{"compound": "cubic perovskite BTO", "lab value": "band gap 3.41 eV (thermal gap from high-temperature equilibrium conductivity (above 600 C), conductivity minimum vs PO2)", "method": "HSE06", "calculated lowest direct band-gap energy E_dir [eV]": 3.212}
{"compound": "Ga3O4", "space_group": "Fd-3m", "method": "r²SCAN+rVV10", "average volume per atom [Å³/atom]": 10.8}
{"compound": "orthorhombic Zn3SeTe2", "space_group": "#21", "method": "Stillinger-Weber (force field)", "G_Hill [GPa]": 27.76, "Young's modulus (Voigt–Reuss–Hill average) [GPa]": 73.32, "highest zone-center phonon frequency of the computed cell [cm-1]": 308.3, "configurational energy (I-4m2 ordering taken as zero) [meV/atom]": -3.624}
{"compound": "monoclinic MgPbGe2N4", "space_group": "#8", "method": "PBE", "lattice parameter along the a axis [Å]": 9.289, "cell parameter along the b axis [Å]": 5.672, "c-axis length [Å]": 5.262, "D_calc [g/cm3]": 6.253, "mean nearest-neighbour distance [Å]": 1.944, "∠(a, c) of the conventional cell [degrees]": 124.0}